Within hybrid DFT (HSE06), As on O's site in wurtzite BeO (space group P63mc) (remark: an unsure finite-size correction; the host's gap may be too narrow; not checked against measurements) is found to have a transition level above valence band (+5/+3) of 2.18 eV and a transition level below conduction band (+5/+3) of 7.38 eV. A tungsten dopant on a dysprosium site (W_Dy) in cubic dysprosium oxide (site 8a, first coordination shell 6 × O, average site–O distance 2.28 Å) was studied in DD-RSH-CAM (remark: spin-orbit coupling matters here, and is left out; less sure for a partly filled d or f shell; the host's gap may be too wide), where its transition level above valence band (0/-1) equals 6.55 eV and its transition level below conduction band (0/-1) equals 0.18 eV.